DFT results

| crystal | space group | case | functional | result |
|---|---|---|---|---|
| rhombohedral rubidium dibromoiodate | R-3m | - | MS1 | computed band gap 2.4 eV |
| Sc3Ru2Pt | Cmmm | - | PET-OMat-S (machine-learned potential) | ΔHf -0.8 eV per atom |
| orthorhombic MgHg2ZnTe4 | Pmm2 | - | r²SCAN | V/N 33 Å³/atom |
| trigonal HfTaN | P3m1 | - | GGA-PBEsol | incompressibility 243 GPa |
| Ba2CaV2O8 | R-3m | - | HSE | computed band gap 5.5 eV |
| PtSiS3 | C2/m | - | HSE | computed band gap 2.7 eV |
| InAl5As3Bi3 | P3m1 | - | vdW-DF-cx | computed band gap 0.0 eV |
| tetragonal NaLiCdTiO4 | I-4 | under biaxial strain of +3% in the (001) plane | r²SCAN | static εr 8 |